DFT results

crystal  symmetry  functional  result
Ag3PtCl6F2  C2/m  r2SCAN  formation energy from the elements -0.80 eV atom⁻¹
ScPt2Zn  I4/mmm  r2SCAN  formation energy from the elements -1.05 eV atom⁻¹
In2Ga7  P-31m  r2SCAN  computed band gap 0.00 eV
Zr2Pd9Sb  P4/mmm  r2SCAN  ε_1 at 633 nm 14; ε_2 at 633 nm 30
Sc4Mo2Ge3C3  C2/c  r2SCAN  maximum ρλ over the transport axes 57.6 ×10⁻¹⁶ Ω m²
KPdPuSe3  Cmcm  r2SCAN+rVV10  N(E_F) with SOC 0.56 per eV per atom
La5IrSi2  Pnma  r2SCAN  V/N 29.0 Å³/atom
SrLaTa2O3N3  P1  r2SCAN shifted to the HSE06 gap  refractive index at 589 nm for light polarized at 39° to b 2.50; n(589 nm) at 34° from c 2.92; n (λ = 589 nm, E at 49° to a) 2.98
Mg3In2S6  R3  r2SCAN+rVV10 shifted to the HSE06 gap  computed E_onset − E_g 0.49 eV; lowest photon energy with direct absorption coefficient α_dir ≥ 10 μm⁻¹ 4.09 eV; direct contribution to the absorption coefficient at 589 nm 0.00 per μm; limiting efficiency of a 0.5-micrometre-thick solar cell based on the direct absorption spectrum 5.1 %
SrMnAl9  P63/mmc  r2SCAN  net magnetic moment μ 0.00 Bohr magnetons per atom
C14H17FN2O2S  P21  r2SCAN  r2SCAN band gap before spin-orbit correction 3.43 eV
K2AgAsO4  I-4  r2SCAN  energy above the ground-state hull 23 meV atom⁻¹; E_coh per atom 3.84 eV atom⁻¹; density 4.01 g/cc
GaNpSn2Br8  P2/m  r2SCAN+U  Sn 5s orbital occupancy per atom 2.0; mean energy of the filled tin 5s states measured from the valence band edge -5.61 eV; Sn 5p orbital occupancy per atom 1.4; Br 4p orbital occupancy per atom 5.3; mean energy of the filled bromine 4p states measured from the valence band edge -2.76 eV
Rb4Pu3SbTe8  R-3m  r2SCAN+rVV10  net magnetic moment μ 0.94 Bohr magnetons per atom
Li5SbO5  C2/m  r2SCAN  m_h* along c 0.93 m_e; hole effective mass along b 3.5 m_e; m_h* normal to the bc plane 4.4 m_e
cesium cadmium triiodide  C2/m  r2SCAN+rVV10  computed lowest direct bandgap including spin-orbit interaction 2.92 eV
Ba5Al3F19  I4/m  r2SCAN shifted to the HSE06 gap  static refractive index n(0) 1.49; ε_∞ 2.21; index of refraction at 589 nm 1.49; double refraction at long wavelengths 0.002; birefringence Δn at 589 nm 0.002; V-number 110
KTl2UI6  R3  r2SCAN+U shifted to the HSE06 gap  static refractive index n(0) 1.98; ε_∞ 3.91; index of refraction at 589 nm 2.07; double refraction at long wavelengths 0.022; birefringence Δn at 589 nm 0.026; V-number 13
Y2HfAs3  P-3m1  r2SCAN  principal EFG component V_zz at the Y site 0.34 ×10²¹ V/m²; asymmetry parameter η of the Y EFG tensor 0.00; principal EFG component V_zz at the Hf site -3.66 ×10²¹ V/m²; asymmetry parameter η of the Hf EFG tensor 0.00; magnitude of the Hf quadrupole coupling constant 298 MHz; max. NQR freq. (Hf) 63.9 MHz
LiBaCeS3  Cmcm  r2SCAN+rVV10  electron density-of-states effective mass 0.60 m_e; N_C (300 K) 1.2e+19 per cm³; energy difference from the first conduction band to the next with the same spin 0.50 eV; hole DOS mass m_dh 21 m_e; valence-band effective DOS at 300 K 2.4e+21 per cm³; VB1–VB2 splitting in the spin channel of the VBM 2.03 eV
Au6SiBi2  Fm-3m  r2SCAN  reflectivity for light of wavelength 450 nm 62 %; reflectivity for light of wavelength 550 nm 69 %; reflectivity for light of wavelength 633 nm 68 %; reflectivity for light of wavelength 650 nm 67 %
Na2Mg(SO4)2·16H2O  P-1  r2SCAN+rVV10  Pugh's ratio B/G 2.96; longitudinal sound velocity 5.00 km/s; shear sound velocity 2.42 km/s; Debye-averaged speed of sound 2.72 km/s; Debye temperature 390 K; κ_L,min 1.3 W/(m·K)
Na10YbSn12  I-43m  r2SCAN shifted to the HSE06 gap  direct contribution to the absorption coefficient at 589 nm 24 per μm; limiting efficiency of a 0.5-micrometre-thick solar cell based on the direct absorption spectrum 29.9 %
Zr4Ni2In5  P2/m  r2SCAN  shortest Ni–Ni distance 2.49 angstrom; nearest-neighbour Zr–Ni distance 2.64 angstrom; nearest-neighbour Ni–In distance 2.78 angstrom; shortest In–In distance 2.96 angstrom